* Hf$_{0.25}$Zr$_{0.75}$O$_2$ in the tetragonal P42/nmc structure with Ba replacing 3.12% of the cations, charge-balanced by vacancies on 1.56% of the O sites, cell and ions relaxed to zero stress, single Zr$_{24}$Hf$_7$BaO$_{63}$ SQS cell: r2SCAN+rVV10 mean Ba charge state from Bader partitioning, positive for electron loss 1.54 e, mean Zr charge state from Bader partitioning, positive for electron loss 2.70 e, mean Hf charge state from Bader partitioning, positive for electron loss 2.72 e, mean O charge state from Bader partitioning, positive for electron loss -1.35 e
* Ba-doped polar orthorhombic ZrO$_2$ (Pca2₁) with Ba on 6.25% of cation sites and charge-compensating vacancies on 3.12% of O sites, in-plane cell vectors of the polar phase's (111) plane scaled by 0% biaxial strain, own orientation of lowest energy, one special quasi-random Zr$_{30}$Ba$_2$O$_{62}$ cell: r2SCAN+rVV10 mean Ba charge state from Bader partitioning, positive for electron loss 1.54 e, mean Zr charge state from Bader partitioning, positive for electron loss 2.68 e, mean O charge state from Bader partitioning, positive for electron loss -1.34 e